Computed values

With r2SCAN+rVV10, we obtain for rhombohedral B3 N2 P1 in R32 (remark: doubtful) an electron effective mass of 0.96 mₑ. Calculations on monoclinic rubidium tin magnesium telluride Rb$_{2}$SnMg$_{2}$Te$_{4}$ in C2/m with MS1 (remark: doubtful) yield an electron effective mass of 0.61 mₑ. With r2SCAN+rVV10, we obtain for monoclinic yttrium scandium indium nitride YScIn$_{2}$N$_{4}$ in C2/m (remark: doubtful) an electron effective mass of 0.65 mₑ. With AM05, we obtain for cubic tantalum iridium silicide TaIrSi in F$\bar{4}$3m an electron effective mass of 0.24 mₑ. Calculations on cubic intermetallic LiNbRhGa in F$\bar{4}$3m with GGA-PBEsol yield an electron effective mass of 0.27 mₑ. Calculations on cubic potassium niobium sulfide K$_{3}$NbS$_{4}$ in I$\bar{4}$3m with GGA-PBEsol yield an electron effective mass of 1.01 mₑ. Calculations on trigonal Be5 Mg1 S2 Te4 in P3m1 with HSE yield an electron effective mass of 0.38 mₑ. Calculations on triclinic Ga2 H2 S1 Te1 in P1 with GLLB-SC yield an electron effective mass of 0.35 mₑ.